Calculated properties

Formula, Space group, Method, Formation energy [eV/atom], experiment
rock-salt sodium bromide, "Fm3̄m, no. 225", DFT-PBE, -1.73, "formation enthalpy = -361 kJ/mol (cubic, 298 K)"